Calculated properties

crystal & space group & method & result \\
\hline
TlNa$_{5}$O$_{4}$ & Pbca & r²SCAN & main component V$_{zz}$ of the EFG tensor at Tl -14.7 ×10²¹ V/m²; η of the EFG at Tl 0.37 \\
C$_{4}$H$_{14}$N$_{2}$O$_{11}$S$_{2}$U & C2/c & r2SCAN+rVV10 & main component V$_{zz}$ of the EFG tensor at N -2.47 ×10²¹ V/m²; η of the EFG at N 0.80; N quadrupolar coupling constant C$_{Q}$ (absolute value) 1.22 MHz; highest ν$_{NQR}$(N) 1.16 MHz; main component V$_{zz}$ of the EFG tensor at U 104 ×10²¹ V/m²; η of the EFG at U 0.11 \\
Lu$_{3}$Li$_{2}$Ge$_{3}$ & Cmcm & r²SCAN & main component V$_{zz}$ of the EFG tensor at Li -0.05 ×10²¹ V/m²; η of the EFG at Li 0.87; Li quadrupolar coupling constant C$_{Q}$ (absolute value) 0.047 MHz; highest ν$_{NQR}$(Li) 0.026 MHz \\
WNi2Ru & P4/mmm & r²SCAN & main component V$_{zz}$ of the EFG tensor at W 1.19 ×10²¹ V/m²; η of the EFG at W 0.00; main component V$_{zz}$ of the EFG tensor at Ni -2.41 ×10²¹ V/m²; η of the EFG at Ni 0.97; Ni quadrupolar coupling constant C$_{Q}$ (absolute value) 9.45 MHz; highest ν$_{NQR}$(Ni) 5.42 MHz \\
La(HCO2)3 & R3m & r²SCAN & main component V$_{zz}$ of the EFG tensor at La -3.49 ×10²¹ V/m²; η of the EFG at La 0.00; La quadrupolar coupling constant C$_{Q}$ (absolute value) 17.4 MHz; highest ν$_{NQR}$(La) 3.73 MHz; main component V$_{zz}$ of the EFG tensor at H 2.40 ×10²¹ V/m²; η of the EFG at H 0.06 \\
La$_{5}$Si$_{2}$C$_{2}$ & Pbam & r²SCAN & main component V$_{zz}$ of the EFG tensor at Si -1.92 ×10²¹ V/m²; η of the EFG at Si 0.56; main component V$_{zz}$ of the EFG tensor at C -3.32 ×10²¹ V/m²; η of the EFG at C 0.32 \\
Al$_{6}$ZnAg$_{3}$ & P-3m1 & r²SCAN & main component V$_{zz}$ of the EFG tensor at Zn -2.59 ×10²¹ V/m²; η of the EFG at Zn 0.00; Zn quadrupolar coupling constant C$_{Q}$ (absolute value) 7.64 MHz; highest ν$_{NQR}$(Zn) 2.29 MHz \\
SnAl$_{2}$Se$_{4}$ & Cccm & r2SCAN+rVV10 & main component V$_{zz}$ of the EFG tensor at Al -0.88 ×10²¹ V/m²; η of the EFG at Al 0.44; Al quadrupolar coupling constant C$_{Q}$ (absolute value) 3.11 MHz; highest ν$_{NQR}$(Al) 0.900 MHz; main component V$_{zz}$ of the EFG tensor at Sn 2.76 ×10²¹ V/m²; η of the EFG at Sn 0.90 \\
AuV$_{2}$TiN & P4/mmm & r²SCAN & main component V$_{zz}$ of the EFG tensor at Ti -7.06 ×10²¹ V/m²; η of the EFG at Ti 0.11; Ti quadrupolar coupling constant C$_{Q}$ (absolute value) 42.2 MHz; highest ν$_{NQR}$(Ti) 9.02 MHz; main component V$_{zz}$ of the EFG tensor at V -6.10 ×10²¹ V/m²; η of the EFG at V 0.27 \\
Al$_{3}$MnSc$_{3}$Ge$_{2}$ & P-62m & r²SCAN & main component V$_{zz}$ of the EFG tensor at Sc 0.81 ×10²¹ V/m²; η of the EFG at Sc 0.10; Sc quadrupolar coupling constant C$_{Q}$ (absolute value) 4.32 MHz; highest ν$_{NQR}$(Sc) 0.924 MHz; main component V$_{zz}$ of the EFG tensor at Al -1.94 ×10²¹ V/m²; η of the EFG at Al 0.56 \\
Au$_{12}$Ag$_{3}$Ti & P4/mmm & r²SCAN & main component V$_{zz}$ of the EFG tensor at Ti 1.65 ×10²¹ V/m²; η of the EFG at Ti 0.00; Ti quadrupolar coupling constant C$_{Q}$ (absolute value) 9.84 MHz; highest ν$_{NQR}$(Ti) 2.11 MHz \\
Pd$_{3}$Ni$_{2}$Fe$_{2}$ & C2/m & r²SCAN & main component V$_{zz}$ of the EFG tensor at Fe -1.06 ×10²¹ V/m²; η of the EFG at Fe 0.48; main component V$_{zz}$ of the EFG tensor at Ni -2.45 ×10²¹ V/m²; η of the EFG at Ni 0.23; Ni quadrupolar coupling constant C$_{Q}$ (absolute value) 9.58 MHz; highest ν$_{NQR}$(Ni) 4.83 MHz \\